Relaxed structures from a DFT study of Ca on Ga's site next to Zn on Ga's site in GaN (P63mc)

They can include metastable forms and reference structures, such as a clean host or a free molecule. Learned potentials proposed many of the starting structures, and made any amorphous part.

A periodic cell (CaGa148N150Zn, charge -2), relaxed in DD-r2SCAN (18.4% exact exchange):
300
Lattice="15.8551 0 0 -7.9275 13.7309 0 0 0 15.4707" pbc="T T T"
Ga 6.362 1.831 0.007
Ga 9.498 1.833 0.006
Ga 4.75 4.573 0.001
Ga 7.926 4.58 0.003
Ga 11.102 4.575 0.002
Ga -3.181 7.335 0.006
Ga 3.183 7.335 0.005
Ga 6.344 7.322 0.002
Ga 9.51 7.323 0.003
Ga -4.747 10.051 0.007
Ga -1.586 10.068 -0.001
Ga 1.586 10.069 -0.001
Ga 4.751 10.053 0.005
Ga 7.928 10.077 0.001
Ga 0.001 12.816 -0.001
N 6.362 1.832 1.95
N 12.654 1.83 1.948
N 3.243 1.867 1.909
N -1.601 4.603 1.948
N 1.585 4.588 1.946
N 4.762 4.592 1.945
N 7.927 4.58 1.947
N 11.094 4.579 1.948
N 0 7.327 1.945
N 6.342 7.323 1.947
N 9.51 7.321 1.947
N -4.748 10.051 1.949
N -1.584 10.068 1.946
N 1.585 10.069 1.946
N 7.918 10.057 1.945
N -6.338 12.734 1.909
N -3.168 12.813 1.939
N 0.001 12.814 1.946
N 3.167 12.813 1.945
N 6.332 12.81 1.946
N 9.505 1.833 1.951
N -3.177 7.328 1.951
N 3.174 7.329 1.951
N 4.752 10.063 1.951
N -0.066 1.868 2.178
Zn 1.593 0.911 2.601
Ga 4.746 0.925 2.568
Ga 7.927 0.915 2.582
Ga 11.092 0.916 2.58
Ga 14.263 0.924 2.613
Ga 3.165 3.644 2.564
Ga -0.011 3.663 2.613
Ga 6.336 3.661 2.573
Ga 9.512 3.662 2.578
Ga 12.691 3.657 2.572
Ga -1.59 6.413 2.58
Ga 1.586 6.404 2.578
Ga 4.756 6.408 2.578
Ga 7.926 6.408 2.578
Ga 11.097 6.408 2.578
Ga -3.171 9.154 2.582
Ga 0 9.154 2.576
Ga 3.17 9.154 2.582
Ga 6.342 9.153 2.578
Ga 9.51 9.159 2.573
Ga -4.77 11.904 2.568
Ga -1.592 11.903 2.573
Ga 1.585 11.9 2.576
Ga 4.76 11.901 2.578
Ga 7.939 11.914 2.564
N 4.762 0.917 4.523
N 7.927 0.914 4.528
N 11.087 0.914 4.529
N 3.171 3.666 4.524
N 6.343 3.663 4.522
N 9.51 3.663 4.525
N 12.681 3.663 4.528
N -1.591 6.418 4.529
N 1.587 6.416 4.527
N 4.757 6.411 4.526
N 7.926 6.408 4.525
N 11.096 6.409 4.525
N -3.17 9.155 4.528
N -0.001 9.157 4.524
N 3.168 9.155 4.528
N 6.339 9.151 4.526
N 9.511 9.152 4.522
N -4.755 11.894 4.523
N -1.585 11.9 4.522
N 1.583 11.899 4.524
N 4.75 11.894 4.527
N 7.924 11.897 4.524
N 1.6 0.907 4.632
N 14.234 0.899 4.571
N -0.004 3.7 4.571
Ga 0.005 1.827 5.109
Ga 4.751 4.574 5.149
Ga 7.927 10.075 5.149
Ga -3.178 12.819 5.146
Ga 3.162 1.825 5.158
Ga 6.337 1.83 5.151
Ga 9.508 1.831 5.157
Ga 12.676 1.83 5.168
Ga -1.589 4.584 5.168
Ga 1.589 4.58 5.164
Ga 7.925 4.577 5.155
Ga 11.098 4.577 5.153
Ga -3.174 7.326 5.157
Ga -0.001 7.324 5.154
Ga 3.171 7.324 5.155
Ga 6.341 7.323 5.157
Ga 9.511 7.325 5.155
Ga -4.759 10.074 5.151
Ga -1.587 10.072 5.155
Ga 1.583 10.07 5.156
Ga 4.755 10.069 5.155
Ga -6.342 12.826 5.158
Ga -0.003 12.815 5.155
Ga 3.17 12.815 5.154
Ga 6.341 12.811 5.164
N -0.011 1.837 7.097
N 3.184 1.838 7.117
N 6.346 1.833 7.099
N 9.51 1.833 7.102
N 12.673 1.834 7.114
N -1.594 4.584 7.114
N 1.589 4.583 7.112
N 4.762 4.582 7.097
N 7.927 4.578 7.101
N 11.093 4.58 7.099
N -3.174 7.325 7.102
N -0.001 7.327 7.101
N 3.172 7.326 7.102
N 6.342 7.323 7.102
N 9.511 7.322 7.101
N -4.756 10.064 7.099
N -1.585 10.069 7.101
N 1.584 10.07 7.103
N 4.755 10.067 7.101
N 7.925 10.062 7.097
N -6.342 12.801 7.117
N -3.169 12.814 7.096
N 0 12.815 7.101
N 3.167 12.814 7.101
N 6.338 12.809 7.112
Ga 1.578 0.919 7.709
Ga 4.758 0.915 7.729
Ga 7.926 0.916 7.733
Ga 11.094 0.914 7.735
Ga 14.274 0.92 7.729
Ga -0.002 3.655 7.729
Ga 3.176 3.664 7.731
Ga 6.341 3.662 7.731
Ga 9.512 3.663 7.735
Ga 12.679 3.664 7.734
Ga -1.587 6.412 7.735
Ga 1.585 6.41 7.734
Ga 4.757 6.407 7.733
Ga 7.927 6.408 7.735
Ga 11.097 6.408 7.734
Ga -3.173 9.155 7.733
Ga -0.001 9.154 7.736
Ga 3.171 9.154 7.735
Ga 6.342 9.154 7.733
Ga 9.512 9.154 7.731
Ga -4.756 11.898 7.729
Ga -1.588 11.901 7.732
Ga 1.585 11.9 7.736
Ga 4.754 11.899 7.734
Ga 7.928 11.895 7.731
N 1.584 0.916 9.67
N 4.767 0.91 9.671
N 7.929 0.914 9.676
N 11.092 0.911 9.676
N 14.27 0.916 9.681
N -0.001 3.661 9.681
N 3.179 3.669 9.669
N 6.344 3.663 9.676
N 9.512 3.662 9.679
N 12.676 3.666 9.672
N -1.586 6.415 9.676
N 1.585 6.416 9.674
N 4.758 6.409 9.678
N 7.928 6.407 9.68
N 11.097 6.408 9.679
N -3.169 9.153 9.676
N 0 9.155 9.68
N 3.17 9.154 9.678
N 6.341 9.152 9.678
N 9.513 9.151 9.676
N -4.747 11.893 9.671
N -1.583 11.898 9.677
N 1.585 11.899 9.68
N 4.749 11.896 9.674
N 7.925 11.889 9.669
Ga 0.003 1.829 10.334
Ga 3.176 1.833 10.29
Ga 6.343 1.831 10.311
Ga 9.512 1.83 10.314
Ga 12.68 1.833 10.302
Ga -1.59 4.579 10.302
Ga 1.59 4.58 10.299
Ga 4.757 4.577 10.314
Ga 7.927 4.576 10.315
Ga 11.098 4.577 10.318
Ga -3.171 7.323 10.314
Ga 0 7.323 10.317
Ga 3.171 7.323 10.314
Ga 6.341 7.323 10.315
Ga 9.513 7.324 10.315
Ga -4.756 10.068 10.311
Ga -1.586 10.069 10.314
Ga 1.586 10.069 10.316
Ga 4.756 10.069 10.314
Ga 7.927 10.068 10.314
Ga -6.341 12.809 10.29
Ga -3.17 12.815 10.311
Ga 0 12.816 10.314
Ga 3.171 12.815 10.317
Ga 6.342 12.809 10.299
N 3.199 1.842 12.217
N 6.352 1.834 12.249
N 12.664 1.841 12.231
N -1.605 4.589 12.231
N 1.604 4.591 12.227
N -4.755 10.059 12.249
N -6.338 12.785 12.217
N 6.339 12.792 12.227
N 0.005 1.828 12.294
N 9.51 1.833 12.254
N 4.764 4.581 12.255
N 7.928 4.578 12.258
N 11.094 4.579 12.26
N -3.175 7.324 12.254
N 0 7.323 12.259
N 3.176 7.326 12.254
N 6.343 7.322 12.257
N 9.512 7.321 12.258
N -1.585 10.068 12.257
N 1.586 10.069 12.258
N 4.756 10.063 12.254
N 7.928 10.061 12.255
N -3.167 12.813 12.251
N 0.001 12.815 12.257
N 3.171 12.815 12.259
Ga 1.638 0.885 12.87
Ga 4.762 0.917 12.89
Ga 7.928 0.916 12.894
Ga 11.098 0.918 12.898
Ga 14.233 0.892 12.879
Ga 0.002 3.705 12.879
Ga 3.169 3.659 12.884
Ga 6.342 3.66 12.894
Ga 9.513 3.661 12.895
Ga 12.688 3.659 12.892
Ga -1.589 6.407 12.898
Ga 1.59 6.407 12.897
Ga 4.757 6.407 12.894
Ga 7.928 6.407 12.893
Ga 11.099 6.408 12.895
Ga -3.172 9.152 12.894
Ga 0 9.152 12.896
Ga 3.173 9.153 12.895
Ga 6.343 9.154 12.894
Ga 9.514 9.154 12.894
Ga -4.755 11.894 12.89
Ga -1.586 11.9 12.895
Ga 1.587 11.901 12.896
Ga 4.76 11.896 12.897
Ga 7.929 11.903 12.884
N 1.851 0.762 14.727
N 14.042 0.783 14.747
N 0 3.924 14.747
N 4.83 0.907 14.82
N 7.933 0.913 14.834
N 11.044 0.912 14.835
N 3.172 3.666 14.823
N 6.347 3.665 14.838
N 9.509 3.665 14.839
N 12.682 3.662 14.837
N 4.762 6.41 14.837
N 7.927 6.408 14.836
N 11.093 6.409 14.839
N -1.61 6.456 14.835
N 1.611 6.458 14.835
N -3.166 9.15 14.834
N 6.343 9.147 14.837
N 9.512 9.148 14.838
N 0.001 9.159 14.837
N 3.17 9.154 14.836
N -4.713 11.84 14.82
N -1.575 11.894 14.835
N 1.581 11.896 14.837
N 4.725 11.852 14.835
N 7.924 11.896 14.823
Ca 0.036 1.81 15.449
Ga 3.229 1.807 15.467
Ga 12.647 1.809 15.467
Ga -1.586 4.619 15.467
Ga 1.59 4.62 15.463
Ga 0 7.324 15.466
Ga -6.293 12.776 15.467
Ga -3.169 12.814 15.461
Ga 3.17 12.814 15.466
Ga 6.307 12.789 15.463

A periodic cell (CaGa148N150Zn, charge -1, net moment 1 μB), relaxed in r2SCAN:
300
Lattice="15.919 0 0 -7.9595 13.7863 0 0 0 15.5531" pbc="T T T"
Ga 3.285 1.848 0.021
Ga 6.396 1.845 0.005
Ga 9.537 1.842 0.004
Ga 4.775 4.602 -0.001
Ga 7.959 4.6 0
Ga -3.195 7.363 0.004
Ga 3.194 7.368 0.004
Ga 6.369 7.351 0.001
Ga 9.547 7.35 0
Ga -4.767 10.081 0.005
Ga -1.589 10.108 -0.001
Ga 1.592 10.11 -0.002
Ga 4.767 10.094 0.004
Ga 7.954 10.107 -0.001
Ga -6.325 12.775 0.021
Ga 0.003 12.866 -0.001
N 3.199 1.841 1.969
N 6.374 1.84 1.959
N 9.548 1.84 1.958
N 12.73 1.837 1.953
N -1.594 4.6 1.953
N 1.595 4.602 1.954
N 4.778 4.597 1.955
N 7.96 4.597 1.954
N 11.142 4.596 1.953
N -3.188 7.354 1.958
N 0 7.354 1.951
N 3.187 7.356 1.959
N 6.369 7.352 1.955
N 9.55 7.352 1.954
N -4.774 10.103 1.959
N -1.592 10.109 1.954
N 1.592 10.11 1.954
N 4.774 10.105 1.959
N 7.959 10.107 1.955
N -6.363 12.853 1.969
N -3.182 12.866 1.955
N 0.001 12.868 1.954
N 3.183 12.867 1.951
N 6.363 12.861 1.954
N 0.01 1.832 2.109
Ga 1.594 0.918 2.621
Ga 4.784 0.917 2.602
Ga 7.963 0.918 2.597
Ga 11.146 0.92 2.591
Ga 14.335 0.922 2.604
Ga 0.001 3.668 2.604
Ga 3.18 3.682 2.596
Ga 6.368 3.678 2.594
Ga 9.552 3.678 2.592
Ga 12.74 3.673 2.586
Ga -1.592 6.431 2.591
Ga 1.592 6.434 2.592
Ga 4.776 6.434 2.593
Ga 7.959 6.433 2.594
Ga 11.143 6.432 2.592
Ga -3.182 9.188 2.597
Ga 0.001 9.189 2.59
Ga 3.183 9.191 2.596
Ga 6.367 9.19 2.593
Ga 9.55 9.189 2.594
Ga -4.77 11.941 2.602
Ga -1.59 11.947 2.592
Ga 1.594 11.948 2.59
Ga 4.775 11.948 2.592
Ga 7.953 11.948 2.596
N 7.96 0.918 4.549
N 11.139 0.918 4.546
N 6.369 3.677 4.546
N 9.55 3.677 4.546
N 12.735 3.676 4.545
N -1.594 6.437 4.546
N 1.593 6.438 4.547
N 4.777 6.434 4.546
N 7.959 6.434 4.547
N 11.142 6.434 4.546
N -3.183 9.191 4.549
N 0 9.192 4.544
N 3.182 9.191 4.549
N 6.367 9.189 4.546
N 9.551 9.189 4.546
N -1.59 11.947 4.545
N 1.591 11.947 4.544
N 4.773 11.944 4.547
N 1.611 0.908 4.576
N 4.782 0.918 4.552
N 14.313 0.91 4.568
N 0 3.693 4.568
N 3.184 3.677 4.551
N -4.772 11.943 4.552
N 7.959 11.947 4.551
Ga 0 1.838 5.165
Ga 3.189 1.837 5.197
Ga 6.37 1.839 5.187
Ga 9.552 1.839 5.184
Ga 12.733 1.837 5.189
Ga -1.592 4.598 5.189
Ga 1.591 4.599 5.191
Ga 4.775 4.596 5.184
Ga 7.96 4.596 5.186
Ga 11.144 4.595 5.181
Ga -3.184 7.352 5.184
Ga 0 7.353 5.182
Ga 3.184 7.353 5.185
Ga 6.367 7.353 5.186
Ga 9.551 7.352 5.186
Ga -4.775 10.107 5.187
Ga -1.591 10.11 5.185
Ga 1.591 10.11 5.185
Ga 4.775 10.109 5.185
Ga 7.959 10.11 5.184
Ga -6.365 12.863 5.197
Ga -3.181 12.866 5.188
Ga 0.001 12.866 5.185
Ga 3.183 12.867 5.182
Ga 6.364 12.866 5.191
N 0 1.838 7.131
N 3.186 1.838 7.146
N 6.369 1.84 7.138
N 9.549 1.839 7.136
N 12.731 1.839 7.141
N -1.595 4.598 7.141
N 1.593 4.599 7.142
N 4.779 4.598 7.135
N 7.959 4.596 7.138
N 11.139 4.597 7.133
N -3.186 7.354 7.136
N -0.001 7.355 7.134
N 3.185 7.354 7.136
N 6.368 7.353 7.138
N 9.55 7.353 7.138
N -4.777 10.108 7.138
N -1.592 10.11 7.138
N 1.591 10.11 7.137
N 4.775 10.108 7.136
N 7.959 10.106 7.135
N -6.367 12.865 7.146
N -3.182 12.866 7.137
N -0.001 12.867 7.138
N 3.181 12.866 7.134
N 6.365 12.864 7.142
Ga 1.586 0.922 7.787
Ga 4.777 0.918 7.778
Ga 7.959 0.919 7.777
Ga 11.141 0.918 7.774
Ga 14.331 0.922 7.777
Ga -0.001 3.671 7.777
Ga 3.186 3.679 7.775
Ga 6.367 3.677 7.779
Ga 9.551 3.677 7.776
Ga 12.732 3.678 7.772
Ga -1.592 6.436 7.774
Ga 1.591 6.436 7.775
Ga 4.775 6.433 7.777
Ga 7.959 6.434 7.778
Ga 11.142 6.434 7.776
Ga -3.184 9.191 7.777
Ga -0.001 9.191 7.778
Ga 3.183 9.191 7.776
Ga 6.367 9.191 7.777
Ga 9.55 9.191 7.779
Ga -4.774 11.947 7.778
Ga -1.592 11.948 7.779
Ga 1.592 11.948 7.778
Ga 4.773 11.948 7.775
Ga 7.958 11.945 7.775
N 1.586 0.922 9.74
N 4.782 0.915 9.723
N 7.959 0.918 9.727
N 11.135 0.916 9.722
N 14.325 0.92 9.729
N -0.002 3.678 9.729
N 3.188 3.683 9.717
N 6.367 3.677 9.73
N 9.549 3.677 9.728
N 12.728 3.681 9.718
N -1.593 6.442 9.722
N 1.591 6.441 9.724
N 4.776 6.435 9.728
N 7.958 6.434 9.73
N 11.141 6.435 9.728
N -3.183 9.191 9.727
N -0.001 9.192 9.729
N 3.182 9.192 9.727
N 6.366 9.19 9.728
N 9.55 9.191 9.73
N -4.769 11.944 9.723
N -1.591 11.947 9.731
N 1.59 11.948 9.729
N 4.768 11.945 9.724
N 7.955 11.94 9.717
Ga -0.007 1.842 10.41
Ga 3.19 1.844 10.371
Ga 6.367 1.838 10.37
Ga 9.55 1.838 10.367
Ga 12.727 1.841 10.355
Ga -1.599 4.6 10.355
Ga 1.597 4.598 10.356
Ga 4.773 4.596 10.373
Ga 7.958 4.595 10.37
Ga 11.142 4.596 10.369
Ga -3.185 7.354 10.367
Ga -0.001 7.352 10.37
Ga 3.183 7.354 10.368
Ga 6.366 7.353 10.37
Ga 9.55 7.354 10.37
Ga -4.776 10.111 10.37
Ga -1.593 10.11 10.369
Ga 1.591 10.11 10.369
Ga 4.774 10.11 10.368
Ga 7.957 10.111 10.373
Ga -6.37 12.859 10.371
Ga -3.186 12.868 10.371
Ga -0.001 12.868 10.369
Ga 3.183 12.868 10.37
Ga 6.367 12.861 10.356
N 6.386 1.841 12.319
N 9.545 1.841 12.317
N 12.697 1.85 12.293
N 3.26 1.882 12.289
N -1.621 4.622 12.293
N 1.61 4.612 12.296
N 4.785 4.611 12.324
N 7.959 4.598 12.322
N 11.136 4.6 12.321
N -3.189 7.356 12.317
N -0.001 7.354 12.322
N 3.187 7.359 12.318
N 6.367 7.353 12.321
N 9.549 7.351 12.322
N -4.769 10.093 12.319
N -1.591 10.109 12.322
N 1.591 10.11 12.321
N 4.772 10.104 12.318
N 7.951 10.094 12.324
N -6.368 12.779 12.289
N 6.362 12.842 12.296
N -3.181 12.866 12.323
N 0.001 12.866 12.322
N 3.182 12.867 12.322
N -0.058 1.872 12.359
Zn 1.62 0.903 12.893
Ga 4.779 0.927 12.95
Ga 14.274 0.899 12.935
Ga -0.009 3.732 12.935
Ga -4.782 11.941 12.95
Ga 7.963 0.919 12.959
Ga 11.134 0.921 12.963
Ga 3.186 3.672 12.951
Ga 6.366 3.677 12.958
Ga 9.549 3.677 12.96
Ga 12.734 3.677 12.953
Ga -1.599 6.44 12.963
Ga 1.596 6.436 12.961
Ga 4.776 6.438 12.96
Ga 7.958 6.434 12.959
Ga 11.142 6.435 12.96
Ga -3.183 9.188 12.959
Ga 0 9.191 12.961
Ga 3.183 9.191 12.96
Ga 6.363 9.188 12.96
Ga 9.55 9.192 12.958
Ga -1.593 11.948 12.96
Ga 1.592 11.948 12.961
Ga 4.775 11.943 12.961
Ga 7.964 11.948 12.951
N 1.938 0.719 14.839
N 14.104 0.794 14.829
N -0.003 3.932 14.829
N 4.84 0.908 14.909
N 7.962 0.915 14.913
N 11.09 0.917 14.913
N 3.183 3.678 14.918
N 6.369 3.68 14.916
N 9.546 3.68 14.915
N 12.731 3.678 14.91
N 4.779 6.438 14.916
N 7.958 6.434 14.913
N 11.137 6.436 14.915
N -1.617 6.481 14.913
N 1.616 6.482 14.911
N -3.179 9.19 14.913
N 0.001 9.197 14.914
N 3.181 9.192 14.913
N 6.365 9.185 14.916
N 9.549 9.187 14.916
N -4.734 11.897 14.909
N -1.582 11.942 14.914
N 1.587 11.944 14.914
N 4.745 11.902 14.911
N 7.957 11.948 14.918
Ca 0.074 1.795 15.396
Ga 12.696 1.823 15.543
Ga -1.599 4.636 15.543
Ga 1.592 4.646 15.545
Ga 11.144 4.595 15.55
Ga -0.001 7.356 15.545
Ga 6.324 12.842 15.545
Ga -3.171 12.86 15.55
Ga 3.18 12.866 15.545

A periodic cell (CaGa148N150Zn, charge -2), relaxed in r2SCAN:
300
Lattice="15.919 0 0 -7.9595 13.7863 0 0 0 15.5531" pbc="T T T"
Ga 6.387 1.838 0.008
Ga 9.536 1.84 0.007
Ga 4.768 4.591 0.002
Ga 7.957 4.598 0.003
Ga 11.147 4.593 0.002
Ga -3.194 7.364 0.007
Ga 3.195 7.365 0.006
Ga 6.369 7.351 0.003
Ga 9.547 7.352 0.003
Ga -4.767 10.092 0.008
Ga -1.593 10.109 0
Ga 1.592 10.109 0
Ga 4.77 10.094 0.006
Ga 7.959 10.118 0.002
Ga 0 12.867 0
N 3.251 1.872 1.92
N -6.364 12.791 1.92
N -3.182 12.865 1.948
N 6.386 1.839 1.959
N 9.543 1.84 1.96
N 12.705 1.838 1.957
N -1.607 4.621 1.957
N 1.59 4.605 1.956
N 4.78 4.609 1.954
N 7.958 4.598 1.956
N 11.138 4.598 1.957
N -3.191 7.358 1.96
N -0.001 7.356 1.954
N 3.186 7.358 1.96
N 6.367 7.353 1.956
N 9.548 7.351 1.956
N -4.768 10.092 1.959
N -1.591 10.109 1.955
N 1.591 10.11 1.955
N 4.771 10.104 1.96
N 7.949 10.098 1.954
N 0 12.866 1.955
N 3.179 12.865 1.954
N 6.358 12.863 1.956
N -0.064 1.874 2.188
Zn 1.598 0.915 2.615
Ga 4.763 0.929 2.582
Ga 7.958 0.919 2.597
Ga 11.136 0.92 2.594
Ga 14.321 0.929 2.627
Ga -0.012 3.676 2.627
Ga 3.176 3.658 2.579
Ga 6.361 3.675 2.588
Ga 9.55 3.677 2.592
Ga 12.741 3.672 2.587
Ga -1.597 6.438 2.594
Ga 1.592 6.428 2.592
Ga 4.775 6.433 2.593
Ga 7.957 6.434 2.592
Ga 11.141 6.434 2.592
Ga -3.185 9.191 2.597
Ga -0.001 9.19 2.59
Ga 3.182 9.191 2.597
Ga 6.367 9.191 2.593
Ga 9.548 9.196 2.588
Ga 1.591 11.948 2.59
Ga 4.78 11.95 2.592
Ga -4.791 11.953 2.582
Ga -1.599 11.952 2.587
Ga 7.971 11.963 2.579
N 4.78 0.92 4.545
N 3.183 3.68 4.547
N 6.367 3.678 4.545
N 9.548 3.678 4.548
N 1.593 6.442 4.55
N 4.776 6.437 4.548
N 7.958 6.434 4.548
N 11.14 6.435 4.548
N -0.001 9.193 4.546
N 6.364 9.189 4.548
N 9.549 9.189 4.545
N -4.775 11.943 4.545
N -1.593 11.948 4.544
N 1.588 11.947 4.547
N 4.769 11.942 4.55
N 7.955 11.946 4.547
N 7.958 0.918 4.551
N 11.131 0.918 4.552
N 14.291 0.903 4.594
N -0.005 3.714 4.594
N 12.732 3.678 4.551
N -1.598 6.444 4.552
N -3.184 9.192 4.551
N 3.18 9.192 4.55
N 1.606 0.911 4.651
Ga 0.005 1.835 5.138
Ga 3.173 1.832 5.186
Ga 6.361 1.837 5.179
Ga 9.546 1.838 5.185
Ga 12.727 1.837 5.197
Ga -1.596 4.603 5.197
Ga 1.594 4.598 5.193
Ga 4.769 4.592 5.177
Ga 7.956 4.595 5.183
Ga 11.143 4.595 5.181
Ga -3.187 7.356 5.185
Ga -0.001 7.353 5.182
Ga 3.183 7.353 5.183
Ga 6.366 7.353 5.184
Ga 9.549 7.355 5.183
Ga -4.779 10.115 5.179
Ga -1.594 10.113 5.183
Ga 1.589 10.111 5.184
Ga 4.774 10.11 5.183
Ga 7.958 10.116 5.177
Ga -6.369 12.879 5.186
Ga -3.192 12.871 5.174
Ga -0.004 12.867 5.183
Ga 3.182 12.867 5.183
Ga 6.366 12.863 5.193
N -0.011 1.844 7.134
N 6.371 1.84 7.135
N 9.548 1.84 7.139
N 1.595 4.601 7.149
N 4.78 4.6 7.133
N 7.959 4.597 7.138
N 11.137 4.599 7.136
N -3.188 7.354 7.139
N -0.002 7.356 7.137
N 3.184 7.355 7.138
N 6.367 7.352 7.139
N 9.549 7.352 7.138
N -4.776 10.106 7.135
N -1.592 10.11 7.138
N 1.59 10.11 7.139
N 4.773 10.108 7.138
N 7.957 10.103 7.133
N -3.182 12.866 7.133
N -0.001 12.866 7.138
N 3.18 12.866 7.137
N 6.364 12.861 7.149
N 3.195 1.845 7.154
N 12.724 1.841 7.151
N -1.601 4.603 7.151
N -6.369 12.853 7.154
Ga 1.584 0.923 7.753
Ga 4.776 0.919 7.772
Ga 7.957 0.92 7.775
Ga 11.139 0.918 7.777
Ga 14.332 0.924 7.772
Ga -0.002 3.669 7.772
Ga 3.188 3.678 7.773
Ga 6.365 3.677 7.773
Ga 9.549 3.677 7.776
Ga 12.729 3.679 7.777
Ga -1.594 6.437 7.777
Ga 1.591 6.436 7.776
Ga 4.775 6.433 7.775
Ga 7.958 6.434 7.777
Ga 11.141 6.434 7.776
Ga -3.186 9.192 7.775
Ga -0.002 9.191 7.778
Ga 3.183 9.191 7.777
Ga 6.367 9.191 7.775
Ga 9.55 9.192 7.773
Ga -4.776 11.947 7.772
Ga -1.595 11.949 7.774
Ga 1.59 11.949 7.778
Ga 4.773 11.947 7.776
Ga 7.959 11.943 7.773
N 1.59 0.92 9.722
N 4.785 0.914 9.722
N 7.96 0.918 9.727
N 11.136 0.915 9.727
N 14.327 0.92 9.732
N -0.001 3.675 9.732
N 3.19 3.683 9.72
N 6.369 3.677 9.726
N 9.55 3.677 9.729
N 12.727 3.68 9.723
N -1.593 6.441 9.727
N 1.591 6.442 9.725
N 4.776 6.435 9.728
N 7.959 6.433 9.73
N 11.141 6.434 9.729
N -3.183 9.19 9.727
N 0 9.192 9.731
N 3.182 9.191 9.729
N 6.366 9.189 9.728
N 9.55 9.189 9.726
N -4.768 11.942 9.722
N -1.59 11.946 9.728
N 1.59 11.947 9.731
N 4.768 11.944 9.725
N 7.956 11.938 9.72
Ga 3.188 1.84 10.347
Ga -6.368 12.861 10.347
Ga 0.002 1.836 10.392
Ga 6.368 1.838 10.367
Ga 9.55 1.838 10.37
Ga 12.731 1.841 10.358
Ga -1.597 4.597 10.358
Ga 1.596 4.598 10.356
Ga 4.776 4.596 10.37
Ga 7.958 4.595 10.371
Ga 11.142 4.595 10.373
Ga -3.185 7.353 10.37
Ga -0.001 7.352 10.373
Ga 3.183 7.353 10.37
Ga 6.366 7.353 10.37
Ga 9.551 7.353 10.371
Ga -4.776 10.109 10.367
Ga -1.593 10.11 10.37
Ga 1.591 10.11 10.371
Ga 4.775 10.109 10.37
Ga 7.959 10.109 10.37
Ga -3.184 12.867 10.368
Ga -0.001 12.867 10.37
Ga 3.184 12.867 10.373
Ga 6.367 12.861 10.356
N 3.211 1.849 12.283
N 6.376 1.841 12.314
N 9.548 1.84 12.318
N 12.715 1.848 12.295
N -1.611 4.607 12.296
N 1.61 4.609 12.292
N 4.782 4.599 12.32
N 7.96 4.596 12.322
N 11.138 4.598 12.324
N -3.188 7.354 12.318
N 0 7.352 12.323
N 3.188 7.356 12.318
N 6.368 7.352 12.321
N 9.55 7.351 12.322
N -4.775 10.1 12.314
N -1.592 10.109 12.321
N 1.592 10.109 12.323
N 4.775 10.104 12.318
N 7.959 10.102 12.319
N -6.364 12.837 12.283
N 6.364 12.844 12.292
N -3.181 12.865 12.315
N 0.001 12.867 12.321
N 3.184 12.867 12.323
N 0.004 1.835 12.359
Ga 1.643 0.889 12.941
Ga 14.29 0.896 12.95
Ga 0.001 3.719 12.95
Ga 4.781 0.921 12.96
Ga 7.96 0.92 12.963
Ga 11.142 0.922 12.967
Ga 3.181 3.673 12.954
Ga 6.367 3.675 12.964
Ga 9.551 3.676 12.965
Ga 12.738 3.674 12.962
Ga -1.596 6.432 12.967
Ga 1.596 6.432 12.967
Ga 4.775 6.433 12.964
Ga 7.959 6.433 12.962
Ga 11.143 6.434 12.965
Ga -3.185 9.189 12.963
Ga -0.001 9.189 12.965
Ga 3.185 9.19 12.964
Ga 6.368 9.191 12.964
Ga 9.552 9.191 12.964
Ga -4.775 11.942 12.96
Ga -1.594 11.948 12.964
Ga 1.593 11.949 12.965
Ga 4.778 11.944 12.966
Ga 7.96 11.951 12.954
N 1.856 0.766 14.806
N 14.102 0.789 14.827
N 0 3.936 14.827
N 4.848 0.911 14.899
N 7.965 0.916 14.912
N 11.089 0.916 14.913
N 3.184 3.681 14.901
N 6.371 3.68 14.916
N 9.547 3.68 14.917
N 12.733 3.677 14.915
N 4.781 6.436 14.915
N 7.959 6.433 14.914
N 11.137 6.435 14.917
N -1.617 6.481 14.913
N 1.617 6.483 14.913
N -3.179 9.187 14.912
N 0.001 9.196 14.915
N 3.182 9.191 14.914
N 6.368 9.185 14.915
N 9.55 9.185 14.916
N -4.733 11.889 14.899
N -1.582 11.942 14.913
N 1.587 11.944 14.915
N 4.745 11.901 14.913
N 7.955 11.945 14.901
Ca 0.036 1.817 15.536
Ga 1.595 4.637 15.546
Ga 0 7.354 15.549
Ga 6.333 12.842 15.546
Ga -3.182 12.866 15.544
Ga 3.182 12.866 15.549
Ga 3.24 1.814 15.55
Ga 12.699 1.817 15.55
Ga -1.592 4.637 15.55
Ga -6.319 12.829 15.55
